ZrSb [P6<sub>3</sub>/mmc, No. 194], non-spin-polarized
functional: r2SCAN
volumetric mass density: 6.92 g/cm^3
cohesive energy: 4.91 eV per atom
electronic DOS g(E<sub>F</sub>): 0.655 per eV per atom

AgPO<sub>3</sub> [I-4, No. 82]
functional: PBE
volumetric mass density: 2.43 g/cm^3
cohesive energy: 4.58 eV per atom

BaLa<sub>2</sub>MnS<sub>5</sub> [I4/mcm, No. 140]
functional: PBE
volumetric mass density: 4.75 g/cm^3
energy relative to the most stable decomposition products: -8 meV atom⁻¹
cohesive energy: 5.15 eV per atom

Zr2PtAs2 [P63/mmc]
functional: r2SCAN
volumetric mass density: 9.13 g/cm^3
energy relative to the most stable decomposition products: 125 meV atom⁻¹
cohesive energy: 5.66 eV per atom
electronic DOS g(E<sub>F</sub>): 0.17 per eV per atom

NbV<sub>2</sub>Cl<sub>7</sub> [C2/m, No. 12]
functional: r2SCAN+U+rVV10
volumetric mass density: 3.24 g/cm^3

SrMn3Cu2Bi4 [P-3m1]
functional: r2SCAN
volumetric mass density: 8.32 g/cm^3
cohesive energy: 3.02 eV per atom
electronic DOS g(E<sub>F</sub>): 0.315 per eV per atom

MnP-type RuP
functional: HSE06
volumetric mass density: 8.29 g/cm^3
energy relative to the most stable decomposition products: -55 meV atom⁻¹
lab value: density 8.194 g/cm³ (x-ray)

Ag<sub>2</sub>Sn<sub>2</sub>Te<sub>3</sub> [P-3m1, No. 164]
functional: r2SCAN+rVV10
volumetric mass density: 6.85 g/cm^3
energy relative to the most stable decomposition products: 45 meV atom⁻¹
cohesive energy: 3.12 eV per atom

Cs<sub>2</sub>TlVF<sub>6</sub> [Fm-3m, No. 225]
functional: r2SCAN+U
volumetric mass density: 5.36 g/cm^3
energy relative to the most stable decomposition products: -7 meV atom⁻¹
lab value: density 5.38 g/cm³ (elpasolite, powder)

TaW<sub>5</sub>B<sub>2</sub>H [Amm2, No. 38]
functional: r2SCAN
volumetric mass density: 17.01 g/cm^3
energy relative to the most stable decomposition products: 125 meV atom⁻¹
cohesive energy: 7.11 eV per atom
electronic DOS g(E<sub>F</sub>): 0.39 per eV per atom

Ag2UCl6 [P-3, trigonal]
functional: r2SCAN+rVV10
volumetric mass density: 5.64 g/cm^3
energy relative to the most stable decomposition products: 28 meV atom⁻¹
cohesive energy: 3.74 eV per atom

MgGa4 [Cmmm]
functional: PBE
volumetric mass density: 5.34 g/cm^3
energy relative to the most stable decomposition products: 19 meV atom⁻¹
cohesive energy: 2.46 eV per atom
electronic DOS g(E<sub>F</sub>): 0.35 per eV per atom